crystal & symmetry & observed & theory & result \\
\hline
Ir$_4$B$_3$ & Immm, no. 71 & - & r²SCAN & density 16.24 g/cm3; E$_{coh}$ per atom 6.75 eV atom⁻¹; total DOS at the Fermi energy 0.471 per eV per atom \\
ScGaTe$_3$ & R3m, no. 160 & - & r2SCAN+rVV10 & density 5.30 g/cm3; ΔE vs. competing phases 24 meV/atom; E$_{coh}$ per atom 3.82 eV atom⁻¹ \\
Co2Ni2Cu & I4/mmm & - & r²SCAN & density 9.21 g/cm3; ΔE vs. competing phases 42 meV/atom; E$_{coh}$ per atom 4.51 eV atom⁻¹; total DOS at the Fermi energy 0.70 per eV per atom \\
AlB2-type NbB$_2$ & P6/mmm, no. 191 & density 6.98 g/cm³ (hexagonal), cohesive energy 7.05 eV per atom (hexagonal, atomization energy from thermochemical data at 298 K) & r²SCAN & density 6.87 g/cm3; ΔE vs. competing phases 2 meV/atom; E$_{coh}$ per atom 7.03 eV atom⁻¹; total DOS at the Fermi energy 0.33 per eV per atom \\
KNaBa$_2$B$_{12}$Se$_2$ & I$\bar{4}$m2, no. 119 & - & r²SCAN & density 3.80 g/cm3; E$_{coh}$ per atom 5.36 eV atom⁻¹ \\
WRe3C2 & Pmn21 & - & r²SCAN & density 18.09 g/cm3; E$_{coh}$ per atom 7.69 eV atom⁻¹; total DOS at the Fermi energy 0.275 per eV per atom \\
Ti5C4N & R-3m & - & r²SCAN & density 5.00 g/cm3; ΔE vs. competing phases 8 meV/atom; E$_{coh}$ per atom 7.06 eV atom⁻¹; total DOS at the Fermi energy 0.20 per eV per atom \\
KBaScMoO$_6$ & P4/nmm, no. 129 & - & r²SCAN & density 5.16 g/cm3; ΔE vs. competing phases 32 meV/atom; E$_{coh}$ per atom 5.84 eV atom⁻¹ \\
GdIn$_6$GaSe$_{20}$ & P1, no. 1 & - & r2SCAN+rVV10 & density 5.24 g/cm3; ΔE vs. competing phases 76 meV/atom; E$_{coh}$ per atom 3.31 eV atom⁻¹ \\
NiTi$_{13}$Sn$_2$O$_{32}$ & Immm, no. 71 & - & r2SCAN+U & density 4.67 g/cm3; ΔE vs. competing phases 48 meV/atom; total DOS at the Fermi energy 0.09 per eV per atom \\
SbB$_3$O$_6$ & P2$_1$3, no. 198 & - & r²SCAN & density 1.04 g/cm3; ΔE vs. competing phases 61 meV/atom; E$_{coh}$ per atom 6.04 eV atom⁻¹ \\
RbScO$_2$ & P6$_3$/mmc, no. 194 & - & r²SCAN & density 4.61 g/cm3; ΔE vs. competing phases -27 meV/atom; E$_{coh}$ per atom 5.55 eV atom⁻¹ \\
Ru13Ir14 & Fm-3m & - & r²SCAN & density 17.74 g/cm3; ΔE vs. competing phases 42 meV/atom; E$_{coh}$ per atom 6.73 eV atom⁻¹; total DOS at the Fermi energy 0.87 per eV per atom \\
Hf$_2$Pt$_2$SnGe & Pmn2$_1$, no. 31 & - & r2SCAN+rVV10 & density 14.46 g/cm3; ΔE vs. competing phases 250 meV/atom; E$_{coh}$ per atom 6.35 eV atom⁻¹; total DOS at the Fermi energy 0.05 per eV per atom \\
CaAg$_7$BeAl$_7$Te$_{16}$ & P2, no. 3 & - & HSEsol & density 5.25 g/cm3 \\
β-SnSe & - & SnSe (Pnma): cohesive energy 619 kJ/mol (heats of formation); SnSe (orthorhombic, Pnma): density 6.18 g/cm³ & r2SCAN+rVV10 & density 6.21 g/cm3; ΔE vs. competing phases 20 meV/atom; E$_{coh}$ per atom 3.54 eV atom⁻¹ \\